First-principles data

Calculations on CaBa3Se4 (Cmmm, #65) with mBEEF yield a formation energy of -2.26 eV/atom.
With SevenNet-l3i5+D3(BJ) (machine-learned potential), we obtain for LiNa3Se2 (P-4m2, #115) a formation energy of -1.12 eV/atom.
With GGA-PBEsol, we obtain for SnCu2 (P-3m1, #164) a formation energy of 0.14 eV/atom.
With optB86b-vdW, we obtain for WZrN2 (P-6, #174) a formation energy of -1.19 eV/atom.
Calculations on GaAu2AlBa (I-4m2, #119) with r2SCAN+D3(BJ)-ATM+SOC yield a formation energy of -0.65 eV/atom.
Calculations on Ga3Cu3S3Te2Se (P31m, #157) with r2SCAN+D3(BJ) yield a formation energy of -0.30 eV/atom.
With SG4, we obtain for GaAl2Zn3Y6 (Immm, #71) a formation energy of -0.44 eV/atom.
With HSE, we obtain for SrLuO4 (Cm) a formation energy of -2.23 eV/atom.
Calculations on Zn4PdHf (P6/mmm, #191) with GGA-PBEsol yield a formation energy of -0.33 eV/atom.
With LDA, we obtain for Sn6Se5Te (C2/m, #12) (remark: doubtful: it includes the strain energy of another functional's geometry) a formation energy of -0.38 eV/atom.
With HSE, we obtain for SnGeS2 (Pm, #6) (remark: doubtful: it includes the strain energy of another functional's geometry) a formation energy of -0.28 eV/atom.
With r²SCAN, we obtain for InBiSr2S5 (Cmc2_1, #36) a formation energy of -1.47 eV/atom.